DFT results

ωB97M-V/SMD//B3LYP-D4 predicts that the cleavage of the Si-N bond in Si(OH)₃-NH₂ (a Si3N4 model cluster) by aqueous F⁻ (2 additional explicit water molecules, 1 M etchant, associative mechanism) (remark: this method missed its lab check) has a relative electronic energy of the pre-reactive complex (separated reactants set to zero) of -64.6 kJ mol⁻¹, a TS1 electronic energy relative to the free reactants (Si-F bond forms) of -33.4 kJ mol⁻¹, an electronic energy of formation of the first intermediate (adduct) from the isolated reactants of -56.8 kJ mol⁻¹, a ΔE(TS2, H transfer) relative to separated reactants of -32.1 kJ mol⁻¹, an INT2 (adduct) electronic energy relative to infinitely separated reactants of -49.5 kJ mol⁻¹ and a TS3 electronic energy (H transfer, vs. free reactants) of -44.6 kJ mol⁻¹.

ωB97M-V/SMD//B3LYP-D4 gives the aqueous cleavage of the Hf-O bond of Hf(OH)3-OTi(OH)3 (a cluster model of doped or mixed HfO2) by H2O2 (keeping its O-O bond) (3 additional explicit water molecules, 1 M etchant, pathway in which the metal first binds the incoming group) (remark: this method missed its lab check; includes the metal's uptake of water; the metal may hold too few waters; forms with a further bridge, which can be much lower, were left out) a relative electronic energy of the pre-reactive complex (separated reactants set to zero) of -125.3 kJ mol⁻¹, a relative electronic energy of TS1 (Hf–O formation and 2 H transfers, separated reactants taken as zero) of -62.2 kJ mol⁻¹, a ΔE_elec of Int1 (incoming non-aqua ligand coordinated to the metal, bond not yet cleaved) relative to infinitely separated reactants of -137.4 kJ mol⁻¹, an electronic energy of the second transition state relative to the separated reactants (Hf-O forms and 2 H transfers) of -95.0 kJ/mol, an Eel(INT2) − Eel(separated reactants) with the bond intact and a new non-H2O ligand on the metal of -132.3 kJ mol⁻¹ and an electronic energy of TS3 (Hf-O bond cleavage) relative to the separated reactants of -69.4 kJ mol⁻¹.

ωB97M-V/SMD//B3LYP-D4 predicts that the aqueous cleavage of the Al-O bond of Al(OH)2(H2O)-OSi(OH)3 (a cluster model of a silicate of Al) by water (helped by NH3) (hydrolytic pathway, 1 M etchant, 3 added explicit waters) (remark: this method missed its lab check; includes the metal's uptake of water; the metal may hold too few waters; forms with a further bridge, which can be much lower, were left out) has a relative electronic energy of the pre-reactive complex (separated reactants set to zero) of -124.7 kJ mol⁻¹, an Eel(TS) − ΣE_el(isolated reactants) for Al–O cleavage of -45.7 kJ mol⁻¹ and an electronic energy of the post-reaction complex with respect to the separated reactants of -97.0 kJ mol⁻¹.

ωB97M-V/SMD//B3LYP-D4 predicts that hydrolytic scission by liquid water of the silicon–nitrogen bond in SiH₃-NHSiH₃ (a cluster representing hydrogen-rich nitride or polysilazane) (associative route in pure H₂O, 3 explicit waters in addition to the reactants) (remark: this method missed its lab check) has a relative electronic energy of the pre-reactive complex (separated reactants set to zero) of -20.8 kJ mol⁻¹, a relative electronic energy of TS1 (Si–O formation and 4 H transfers, separated reactants taken as zero) of 60.8 kJ mol⁻¹, an electronic energy of formation of the first intermediate (adduct) from the isolated reactants of -33.1 kJ mol⁻¹, a ΔEel(TS2, Si–O formation) vs. separated reactants of 34.8 kJ mol⁻¹, an INT2 (adduct) electronic energy relative to infinitely separated reactants of 10.6 kJ mol⁻¹ and an electronic energy of the post-reaction complex with respect to the separated reactants of -45.7 kJ mol⁻¹.

ωB97M-V/SMD//B3LYP-D4 predicts that the aqueous cleavage of the B-F bond of [B(OH)F2-F]⁻ by acid hydrolysis with H3O⁺ (3 further explicit waters, etchant at 1 mol/L, dissociative path) (remark: this method missed its lab check) has a relative electronic energy of the pre-reactive complex (separated reactants set to zero) of -52.9 kJ mol⁻¹, an electronic energy of the first transition state relative to the separated reactants (B-F breaks and H transfer) of 14.6 kJ/mol, an electronic energy of the intermediate relative to the separated reactants (with the bond broken and nothing in its place) of 14.1 kJ/mol and an electronic energy of the post-reaction complex with respect to the separated reactants of -29.2 kJ mol⁻¹.

ωB97M-V/SMD//B3LYP-D4 gives Si-Si bond cleavage in SiH(OSiH₃)(SiH₃)-SiH₃ (a cluster model of the native oxide on silicon) by OH⁻ in aqueous solution (3 additional explicit water molecules, 1 M etchant, associative mechanism) (remark: this method missed its lab check) a relative electronic energy of the pre-reactive complex (separated reactants set to zero) of -24.5 kJ mol⁻¹, an Eel(TS1) − Eel(separated reactants) for Si–O bond formation with H transfer of -29.5 kJ mol⁻¹, an electronic energy of formation of the first intermediate (adduct) from the isolated reactants of -70.9 kJ mol⁻¹, a ΔEel(TS2, Si–Si cleavage) vs. separated reactants of -52.2 kJ mol⁻¹, an electronic energy of IM2 (bond cleaved, new group attached to the centre) with respect to the isolated reactants of -69.2 kJ mol⁻¹ and a TS3 electronic energy (H transfer, vs. free reactants) of -56.5 kJ mol⁻¹.

ωB97M-V/SMD//B3LYP-D4 gives the aqueous cleavage of the Si-N bond of Si(NHSiH3)2F-NHSiH3 (a cluster model of silicon nitride) by H2PO4⁻ (3 further explicit waters, etchant at 1 mol/L, associative path) (remark: this method missed its lab check) a relative electronic energy of the pre-reactive complex (separated reactants set to zero) of -34.1 kJ mol⁻¹, a TS1 electronic energy relative to the free reactants (Si-O bond forms) of -33.8 kJ mol⁻¹, an electronic energy of formation of the first intermediate (adduct) from the isolated reactants of -58.5 kJ mol⁻¹, a ΔE(TS2, H transfer) relative to separated reactants of -32.6 kJ mol⁻¹, an INT2 (adduct) electronic energy relative to infinitely separated reactants of -74.7 kJ mol⁻¹ and an electronic energy of TS3 (Si-N bond cleavage) relative to the separated reactants of -55.7 kJ mol⁻¹.

ωB97M-V/SMD//B3LYP-D4 gives neutral aqueous hydrolysis of In(OH)₂(H₂O)–PH₂ (a cluster mimicking InP) at the In–P bond (no further explicit waters, etchant at 1 mol/L, hydrolysis) (remark: this method missed its lab check; includes the metal's uptake of water; the metal may hold too few waters) a relative electronic energy of the pre-reactive complex (separated reactants set to zero) of -34.2 kJ mol⁻¹, an electronic energy of the transition state relative to the separated reactants (In-O forms, In-P breaks and H transfer) of 113.2 kJ/mol and an electronic energy of the post-reaction complex with respect to the separated reactants of 28.1 kJ mol⁻¹.

ωB97M-V/SMD//B3LYP-D4 predicts that the aqueous cleavage of the Si-Si bond of Si(OH)-Si across the dimer of a nine-atom cage cut from Si(100) and capped with H (a cluster model of silicon) by HF (3 further explicit waters, etchant at 1 mol/L, associative path) (remark: this method missed its lab check) has a relative electronic energy of the pre-reactive complex (separated reactants set to zero) of -32.8 kJ mol⁻¹, a relative electronic energy of TS1 (Si–F formation and 2 H transfers, separated reactants taken as zero) of -2.5 kJ mol⁻¹, an electronic energy of formation of the first intermediate (adduct) from the isolated reactants of -8.0 kJ mol⁻¹, a ΔEel(TS2, Si–Si cleavage) vs. separated reactants of 0.5 kJ mol⁻¹, an electronic energy of IM2 (bond cleaved, new group attached to the centre) with respect to the isolated reactants of -3.5 kJ mol⁻¹ and an E_rel of TS3 (2 H transfers, electronic energy, zero at isolated reactants) of 14.6 kJ mol⁻¹.

ωB97M-V/SMD//B3LYP-D4 gives HF₂⁻ attack on a Si(OH)₃-NHBH₂ cluster representing SiBN with Si–N bond rupture in aqueous medium (3 additional explicit water molecules, 1 M etchant, associative mechanism) (remark: this method missed its lab check) a relative electronic energy of the pre-reactive complex (separated reactants set to zero) of -58.2 kJ mol⁻¹, a TS1 electronic energy relative to the free reactants (Si-F bond forms) of -7.3 kJ mol⁻¹, an electronic energy of formation of the first intermediate (adduct) from the isolated reactants of -38.6 kJ mol⁻¹, a ΔE(TS2, H transfer) relative to separated reactants of -5.1 kJ mol⁻¹, an INT2 (adduct) electronic energy relative to infinitely separated reactants of -13.2 kJ mol⁻¹ and an electronic energy of TS3 (Si-N bond cleavage) relative to the separated reactants of -9.1 kJ mol⁻¹.

ωB97M-V/SMD//B3LYP-D4 predicts that aqueous-phase Si–F bond scission by water, assisted by HF, in a Si(OSiH₃)₃–F cluster representing fluorinated SiO₂ (3 additional explicit water molecules, 1 M etchant, associative mechanism) (remark: this method missed its lab check) has a relative electronic energy of the pre-reactive complex (separated reactants set to zero) of -40.3 kJ mol⁻¹, an Eel(TS1) − Eel(separated reactants) for Si–O bond formation with H transfer of -2.0 kJ mol⁻¹, an electronic energy of INT (adduct) relative to infinitely separated reactants of -13.0 kJ mol⁻¹, an electronic energy ΔE of the second TS (rupture of the Si–F bond) measured from the separated reactants of 2.8 kJ mol⁻¹ and an electronic energy of the post-reaction complex with respect to the separated reactants of -13.7 kJ mol⁻¹.

ωB97M-V/SMD//B3LYP-D4 predicts that the aqueous oxidation of the Si-H bond of Si(OH)-H on an edge of a ten-atom cage cut from silicon and capped with H, as on a (100) face (a cluster model of silicon) by HO2⁻ (stepwise oxidation mechanism, 3 additional explicit waters, etchant concentration 1 mol/L) (remark: this method missed its lab check) has a relative electronic energy of the pre-reactive complex (separated reactants set to zero) of -75.9 kJ mol⁻¹, a TS1 electronic energy relative to the free reactants (Si-O bond forms) of -53.1 kJ mol⁻¹, an electronic energy of INT (adduct) relative to infinitely separated reactants of -71.8 kJ mol⁻¹ and an electronic energy of the post-reaction complex with respect to the separated reactants of -514.6 kJ mol⁻¹.